When Mg$_{2}$LiNi (P4/mmm) is calculated with DFT (PBEsol) (remark: without LO-TO splitting), the ω$_{max}$(Γ) is 416 cm^-1.
When SnSi$_{5}$C$_{6}$ (P31m) is calculated with r2SCAN meta-GGA (remark: without LO-TO splitting), the ω$_{max}$(Γ) is 875 cm^-1.
We ran DFT (PBEsol) on CsSbO2 (C2/c) (remark: without LO-TO splitting) and found that its ω$_{max}$(Γ) is 610 cm^-1.
When AsS$_{2}$ (C2) is calculated with rVV10 (remark: without LO-TO splitting), the ω$_{max}$(Γ) is 458 cm^-1.
When Ba2SrPbPt2O6 (Cm) (+1.6% biaxial strain in the (010) plane) is calculated with SevenNet-l3i5 (machine-learned potential) (remark: without LO-TO splitting), the ω$_{max}$(Γ) is 572 cm^-1.
We ran HSE06 hybrid DFT on Nb2TiMo (Fm-3m) (remark: without LO-TO splitting) and found that its ω$_{max}$(Γ) is 231 cm^-1.
We ran HSE06 hybrid DFT on W$_{6}$AlGe (Pm$\bar{3}$) (remark: without LO-TO splitting) and found that its ω$_{max}$(Γ) is 355 cm^-1.
When K$_{4}$NiSb$_{2}$S$_{8}$ (P$\bar{1}$) is calculated with DFT (PBEsol) (remark: without LO-TO splitting), the ω$_{max}$(Γ) is 389 cm^-1.
When RbCa$_{2}$Cl$_{5}$ (Immm) (under 4.5 GPa pressure) is calculated with r2SCAN+D3(BJ) (remark: without LO-TO splitting), the ω$_{max}$(Γ) is 316 cm^-1.
We ran DFT-LDA on Na$_{3}$SeO$_{4}$H (P$\bar{4}$3m) (remark: without LO-TO splitting) and found that its ω$_{max}$(Γ) is 815 cm^-1.
We ran PET-OMAD-S (machine-learned potential) on Mg$_{2}$Pb$_{3}$ (R$\bar{3}$m) (sheared by +1.2% between the [0001] and [11$\bar{2}$0] axes) (remark: without LO-TO splitting) and found that its ω$_{max}$(Γ) is 192 cm^-1.
When PdGaAl (F$\bar{4}$3m) is calculated with DFT (PBEsol) (remark: without LO-TO splitting), the ω$_{max}$(Γ) is 253 cm^-1.
We ran r2SCAN meta-GGA on SbNO (Cc) (+1% biaxial strain in the (001) plane) (remark: without LO-TO splitting) and found that its ω$_{max}$(Γ) is 887 cm^-1.
We ran SevenNet-l3i5 (machine-learned potential) on ordered GeSe$_{0.5}$S$_{0.25}$Te$_{0.25}$ (Cmmm) (remark: without LO-TO splitting) and found that its ω$_{max}$(Γ) is 182 cm^-1.
When hafnium indium carbide (R3m) is calculated with r2SCAN meta-GGA (remark: without LO-TO splitting), the ω$_{max}$(Γ) is 600 cm^-1.
We ran HSE06 hybrid DFT on RhCo$_{5}$ (P4/mmm) (in the RhCu$_{5}$ lattice) (remark: without LO-TO splitting) and found that its ω$_{max}$(Γ) is 275 cm^-1.